We ran Ziman's formula (on r²SCAN's electron-phonon coupling, with PBEsol's spin-orbit correction) on CaSc2Pt3 (space group P4/mmm, no. 123) and found that its (1/ρ)(dρ/dT) of the phonon-limited resistivity at 300 K in r2SCAN with any SOC correction is 0.345 % per K. When KV3O7 (space group C2/m, no. 12) is calculated with r²SCAN, the mean free path above which phonons carry half of the heat at 300 K (Boltzmann transport, r²SCAN) is 14.4 nm and the proportion of heat-carrying phonon scattering due to four-phonon interactions in an r2SCAN BTE calculation at 300 K is 8.0 %. When ZnSnSbP (space group I212121) is calculated with r²SCAN+rVV10, the calculated VBM–CBM gap is 0.15 eV. When Ca2VO3 (space group P-3m1) (temperature: 300, mass of: V, mass: 200.0) is calculated with Boltzmann equation in r²SCAN, with V's mass set to 200, the average frequency-normalised phonon broadening at 300 K from Boltzmann transport in r2SCAN with a modified mass for one element is 1.05 %, the share of κ_lat due to interband phonon tunnelling at 300 K (r2SCAN, Boltzmann equation, mass substitution on one element) is 1.04 %, the four-phonon contribution to the total scattering rate of heat-carrying phonons at 300 K with one element's mass modified (BTE, r2SCAN) is 7.5 % and the Λ50 at 300 K (phonon BTE, r2SCAN, mass of one element changed) is 41.9 nm. We ran the Boltzmann equation for a metal (r²SCAN, scaled by Ziman's formula, with PBEsol's spin-orbit correction) on CsAuCd2 (space group R3m) and found that its r2SCAN Ziman electron-phonon resistivity at 77 K, SOC-corrected where applicable is 6.60 micro-ohm cm. We ran r²SCAN on the (0001) surface of Li2Ni3Zn4 (space group P-3m1) (no spin) and found that its electron work function is 2.70 eV. We ran r²SCAN+rVV10 on MgZnTe2 (space group I-42d, no. 122) and found that its calculated VBM–CBM gap is 2.44 eV. When InGeTe3 (space group P-31m, no. 162) (temperature: 900, carriers: electrons, doping: 19) is calculated with r²SCAN's bands with HSE06's correction to the gap (with spin-orbit coupling), the calculated SOC-corrected band gap is 0.82 eV. We ran r²SCAN+U on Mg30ZnNiO32 (space group P4/mmm, no. 123) and found that its crystal density is 3.81 g cm⁻³ and its energy relative to the most stable decomposition products is 3 meV/atom. When NbO(AsO4) (space group P4/n, no. 85) is calculated with HSE06, the lattice thermal conductivity along the most conductive direction at 300 K from the Boltzmann transport equation with HSE06 is 9.80 W/(m K). When the (110) surface of Cu2MnAl Heusler alloy (space group Fm-3m) is calculated with r²SCAN, the γ_surf is 1.58 J/m^2. We ran HSE06 on Mg3MoO6 (space group R-3) and found that its magnetic moment is 0.00 Bohr magnetons per atom. We ran r²SCAN+rVV10 on Zr8C4N3 (space group C2/m, no. 12) and found that its width of the photon-energy interval showing hyperbolic behaviour is 0.00 eV, its CIELAB chroma is 14, its CIE L* is 73, its CIELAB a* is 2, its b* value is 13 and its smallest eigenvalue of the plasma frequency tensor is 3.42 eV. When BaTi4O9 (space group Pmmn) is calculated with r²SCANh, the enthalpy of formation is -3.41 eV atom⁻¹. When Ni7SbAs2 (space group P6_3cm, no. 185) is calculated with r²SCAN+rVV10, the crystal density is 9.06 g cm⁻³, the energy relative to the most stable decomposition products is 60 meV/atom, the E_coh is 4.49 eV atom⁻¹ and the DOS at the Fermi level is 0.52 per eV per atom. We ran PBEsol on VCo2Ni (space group R-3m, no. 166) and found that its mean atomic volume is 10.6 Å³ per atom. When Ti2ReRh (space group Fm-3m, no. 225) is calculated with Ziman's formula (on r²SCAN's electron-phonon coupling, with PBEsol's spin-orbit correction), the (1/ρ)(dρ/dT) of the phonon-limited resistivity at 300 K in r2SCAN with any SOC correction is 0.394 % per K. We ran r²SCAN on a (0001)-oriented YGa3 surface (space group P6_3/mmc, no. 194) and found that its γ_surf is 1.17 J/m^2. We ran HSE06, without spin-orbit coupling on Sc4C3 (space group I-43d, no. 220) (wavelength: 850, thickness: 800, diameter: 10, bias: 2.8, gap: HSE06, bands: hse06, electron mobility: 120) (remark: with an input set by hand) and found that its calculated absorber energy bandgap (Eg) in the photodiode is 0.97 eV. We ran r²SCAN on Ni3CuN (space group Pm-3m) and found that its crystal density is 8.30 g cm⁻³, its E_coh is 4.55 eV atom⁻¹ and its DOS at the Fermi level is 0.647 per eV per atom. We ran r²SCAN, for the best-conducting or the mean polarisation on Fe9Co7 (space group Pm-3m, no. 221) (remark: above a zero of ε1 at 2.15 eV that is too damped to count) and found that its lowest plasmon resonance energy (max-conductivity or avg. polarization) is 8.92 eV. When Mg2Ni2Ta2O9 (space group P-3c1, no. 165) is calculated with r²SCAN+U, the crystal density is 6.97 g cm⁻³ and the energy relative to the most stable decomposition products is 20 meV/atom. We ran r²SCAN on LaNiAl6 (space group P4/mmm, no. 123) and found that its enthalpy of formation is -0.46 eV atom⁻¹. When a (10-10)-oriented Zr5Si3N surface (space group P6_3/mcm, no. 193) is calculated with r²SCAN, the γ_surf is 2.03 J/m^2.